Simulation summary

Task: estimate the PBE0-D3(BJ) on r2SCAN+rVV10 geometries result for one HCl molecule in amorphous SiO$_2$ (low density) (remark: not checked against measurements; the glass is a bond-switching model).
Answer: incorporation energy at the lowest-energy site (relative to the isolated gas species, negative if bound, median of 5 supercells) -0.41 eV